- Ta3Ru4Al (R-3m, #166): optB88-vdW calculated energy band gap 0.00 eV
- CuSnSb2 (I-42d), (110) surface, 4.3 Å film: DFT-LDA calculated energy band gap 0.00 eV
- Cd2OS (Cmc21, #36), (110) surface plane, 7.0 Å thick film: AM05 (remark: doubtful: the cells may differ in a second way, such as a distortion that only some of them made, so their differences needn't come from the stated change) calculated energy band gap 1.35 eV
- HfNb2WN4 (P-6m2, #187), (11-20) surface plane, 5.9 Å thick film: HSE calculated energy band gap 0.00 eV
- NaF3 (R-3m, #166): HSE12 calculated energy band gap 4.92 eV
- InGaAl2S6 (R3, #146): HSE calculated energy band gap 2.62 eV
- Ag2CdGeSe3Te (Cm): GAM (remark: doubtful: the gap is so narrow that the bands may be crossed or inverted) calculated energy band gap 0.05 eV
- Lu4Te3O4 (C2/m, #12): B1WC calculated energy band gap 1.10 eV
- Au8Ge (I4/mmm), (110) surface, 12.3 Å film: HSE calculated energy band gap 0.00 eV
- AlIn2GaTeSeS2 (Pm, #6): HSE calculated energy band gap 1.65 eV
- MgV4AlC2 (P-6m2, #187): HSE calculated energy band gap 0.00 eV
- BeCdSn2As4 (I-4, #82): HSE calculated energy band gap 0.80 eV
- Sc5SbSe5 (C2/m), (100) surface, 5.8 Å film: r²SCAN (remark: doubtful: the gap is so narrow that the bands may be crossed or inverted) calculated energy band gap 0.14 eV
- VPt2S3Se3 (Cm, #8): r2SCAN+D3(BJ) calculated energy band gap 0.26 eV
- Ni5SiSe2 (I4/mmm, #139), sheet, 1-layer slab: HSE06+D3(BJ) calculated energy band gap 0.00 eV
- Cs4Co2SeS3F2 (Cm): DD-r2SCANH+SOC calculated energy band gap 2.19 eV
- Cd3Zn2S5 (C2, #5), (100) surface plane, 4.5 Å thick film: HISS calculated energy band gap 3.50 eV
- TaNbMo2 (P4/mmm), (110) surface, 9.0 Å film: optB88-vdW calculated energy band gap 0.00 eV
- Ti2Nb (I4/mmm, #139), (001) surface plane, 4.4 Å thick film: GGA-PBEsol calculated energy band gap 0.00 eV [measured: bulk Ti2Nb (phase not stated): band gap = 0 eV (a metal, no gap)]
- K2MgH3F (Immm), (001) surface, 13.3 Å film: HSE calculated energy band gap 3.72 eV
- InGa2Sb3 (Cmc21, #36), (110) surface plane, 8.6 Å thick film: r2SCAN+D4+SOC calculated energy band gap 1.02 eV
- Pt6Ni5Al (C2/m, #12), (100) surface plane, 12.9 Å thick film: HSE12 calculated energy band gap 0.00 eV
- Au5Cu, (100) film, with a thickness of about 10 Å: BEEF-vdW calculated energy band gap 0.00 eV
- BaPb2Zr3O9 (C2, #5): HSE calculated energy band gap 4.75 eV